Calculated properties

* Pt₃GaO₈ (space group R3̄m, no. 166), silicon dopant on a gallium site, 1 of 4 replaced: r2SCAN+rVV10 average DOS within approximately ±0.4 eV of the Fermi level 0.527 states/eV per atom
* strontium sulfite (space group P2₁/m, no. 11), (010) face, film thickness 5.3 Å: MACE-MPA-0+D3(BJ) (machine-learned potential) surface energy σ 0.73 J/m^2
* Ca₃Ni₇Si₂ (space group C2/m, no. 12), lanthanum dopant on a calcium site (16-fold site), 1 of 9 replaced: PBEsol lattice parameter a 8.864 Å, unit cell dimension b 5.122 Å, lattice constant c 8.164 Å, average distance from the dopant site to its 16 nearest neighbors 3.051 Å, ΔV/V (per-atom volumes) 0.508 %
* MgCd2Zn2S5 (space group Imm2), (100) surface, 7.9 Å film: r2SCAN electron affinity (EA) 3.75 eV
* ordered Ba₀.₅Sr₁.₅Zn (space group C2/m, no. 12), (110) face, film thickness 4.3 Å: r2SCAN average DOS within approximately ±0.2 eV of the Fermi level 1.174 states/eV per atom
* V₂Sn₃S₁₀ (space group C2/m, no. 12), sheet, 2 layers thick: HSE03 (remark: doubtful: the cells may be in different spin or electronic states, so their differences needn't come from the stated change) computed VBM–CBM gap 0.32 eV
* Sn2Si7C (space group R3m): PET-OMAD-S (machine-learned potential) atomic volume 20.4 Å³/atom
* In2Po5, Zn substituting for In in a sheet, 1 in 10: r2SCAN (remark: doubtful) net spin magnetization integrated over the cell 0.499 μB, largest local spin magnetic moment μ_spin 0.074 μB
* Sc4GaC2Sb (space group P-6m2), (11-20) surface, 8.3 Å film: HSE06 computed VBM–CBM gap 0.00 eV
* RaGaAs (space group P3m1, no. 156), neutral arsenic-on-gallium antisite defect, calculated in a cell of 27 atoms: HSE06 computed largest spacing between adjacent energy levels near the Fermi level 0.491 eV, computed energy gap between occupied and unoccupied states 0.491 eV
* Ta₂RuAl₃ (space group P6₃/mmc, no. 194): r2SCAN+D3(BJ)-ATM average DOS within approximately ±0.4 eV of the Fermi level 0.606 states/eV per atom
* Ge₁₁Si (space group C2, no. 5): r2SCAN lattice parameter a 12.64 Å, unit cell dimension b 5.648 Å, lattice constant c 7.985 Å